When MoGaO3 (C2/c) is calculated with DFT-PBEsol (remark: not the ground state), the minimum optical phonon frequency ω_min at the Γ point (imaginary modes negative) is 86.55 cm⁻¹. We ran optB88-vdW on Cd2ZnSeTe2 (I-4m2) and found that its minimum optical phonon frequency ω_min at the Γ point (imaginary modes negative) is 32.66 cm⁻¹. When ScInSnF6 (P3) is calculated with vdW-DF-C09, the minimum optical phonon frequency ω_min at the Γ point (imaginary modes negative) is 69.71 cm⁻¹. We ran MACE-MPA-0 (machine-learned potential) on Mn2Ag2AlS6 (C2/m) and found that its minimum optical phonon frequency ω_min at the Γ point (imaginary modes negative) is 23.43 cm⁻¹. We ran PET-OMAD-S (machine-learned potential) on Hf2Nb2Zn (I4/mmm) and found that its minimum optical phonon frequency ω_min at the Γ point (imaginary modes negative) is 70.73 cm⁻¹. When Ti3TaSn2 (P-3m1) is calculated with DFT-PBEsol, the minimum optical phonon frequency ω_min at the Γ point (imaginary modes negative) is 96.75 cm⁻¹. We ran DFT-PBEsol on SrNi2P2 (I4/mmm) and found that its minimum optical phonon frequency ω_min at the Γ point (imaginary modes negative) is 94.02 cm⁻¹. When Ba2SnBi2 (P4/mbm) is calculated with PET-OMAD-S (machine-learned potential), the minimum optical phonon frequency ω_min at the Γ point (imaginary modes negative) is 27.40 cm⁻¹. When Hf4NbN4 (I4/m) is calculated with MACE-MPA-0 (machine-learned potential), the minimum optical phonon frequency ω_min at the Γ point (imaginary modes negative) is 99.37 cm⁻¹. When TaMoSi2C4 (P3m1) is calculated with PET-OMat-S (machine-learned potential), the minimum optical phonon frequency ω_min at the Γ point (imaginary modes negative) is 69.10 cm⁻¹. When V3Mo2 (R-3m) is calculated with DFT-PBEsol, the minimum optical phonon frequency ω_min at the Γ point (imaginary modes negative) is 207.8 cm⁻¹. We ran DFT-PBEsol on CaAu2Al (Pnma) and found that its minimum optical phonon frequency ω_min at the Γ point (imaginary modes negative) is -25.66 cm⁻¹. When Na3Ba3PBi2 (P-62m) is calculated with DFT-PBEsol, the minimum optical phonon frequency ω_min at the Γ point (imaginary modes negative) is 64.19 cm⁻¹. When ordered Mg2Si0.25Sn0.75 (Pm-3m) is calculated with PET-OMat-S (machine-learned potential), the minimum optical phonon frequency ω_min at the Γ point (imaginary modes negative) is 71.28 cm⁻¹. When TiIn2 (Cmmm) is calculated with MACE-MPA-0 (machine-learned potential), the minimum optical phonon frequency ω_min at the Γ point (imaginary modes negative) is 84.46 cm⁻¹. We ran MACE-MPA-0 (machine-learned potential) on CaRuNiSi2 (I-4m2) and found that its minimum optical phonon frequency ω_min at the Γ point (imaginary modes negative) is 152.9 cm⁻¹. We ran SevenNet-l3i5 (machine-learned potential) on Sc3Hf2NbN6 (C2/m) and found that its minimum optical phonon frequency ω_min at the Γ point (imaginary modes negative) is 122.5 cm⁻¹. When HfAu5 (Cmmm) is calculated with DFT-PBEsol, the minimum optical phonon frequency ω_min at the Γ point (imaginary modes negative) is 60.31 cm⁻¹. We ran PET-OMAD-S (machine-learned potential) on Sr6RhSb2 (P-62m) and found that its minimum optical phonon frequency ω_min at the Γ point (imaginary modes negative) is 62.33 cm⁻¹. We ran DFT-PBEsol on LaYP2 (R-3m) and found that its minimum optical phonon frequency ω_min at the Γ point (imaginary modes negative) is 119.0 cm⁻¹. We ran DFT-PBEsol on YScFe2CGe2 (Cm) and found that its minimum optical phonon frequency ω_min at the Γ point (imaginary modes negative) is 125.8 cm⁻¹. We ran DFT-PBEsol on TiVC2 (P6_3/mmc) and found that its minimum optical phonon frequency ω_min at the Γ point (imaginary modes negative) is 172.4 cm⁻¹. We ran PET-MAD-S 1.6 (machine-learned potential) on CaPtH4 (Immm) and found that its minimum optical phonon frequency ω_min at the Γ point (imaginary modes negative) is 88.33 cm⁻¹. We ran rVV10 on CaPb2O2Cl2 (C2/m) and found that its minimum optical phonon frequency ω_min at the Γ point (imaginary modes negative) is 52.39 cm⁻¹. We ran DFT-PBEsol on Co3Al4 (R-3m) and found that its minimum optical phonon frequency ω_min at the Γ point (imaginary modes negative) is 143.9 cm⁻¹. When Ag2SbTe2Se (Cmc2_1) is calculated with DFT-PBEsol, the minimum optical phonon frequency ω_min at the Γ point (imaginary modes negative) is 18.64 cm⁻¹. When ZrTi2Sn2Se10 (C2/m) is calculated with rVV10, the minimum optical phonon frequency ω_min at the Γ point (imaginary modes negative) is -92.56 cm⁻¹. We ran EAM (force field) on ZrAuCu (P-6m2) and found that its minimum optical phonon frequency ω_min at the Γ point (imaginary modes negative) is -38.33 cm⁻¹. When Ti2GeO6 (P42/mnm) is calculated with rigid-ion Morse (force field), the minimum optical phonon frequency ω_min at the Γ point (imaginary modes negative) is 168.8 cm⁻¹. We ran DFT-PBEsol on TaNb2VN4 (P3m1) and found that its minimum optical phonon frequency ω_min at the Γ point (imaginary modes negative) is 122.1 cm⁻¹. We ran DFT-PBEsol on RuRh4Pt4 (I4/mmm) and found that its minimum optical phonon frequency ω_min at the Γ point (imaginary modes negative) is 106.9 cm⁻¹. When Sc4Pd5Ag (P4/mmm) is calculated with PET-OMat-S (machine-learned potential), the minimum optical phonon frequency ω_min at the Γ point (imaginary modes negative) is 48.69 cm⁻¹.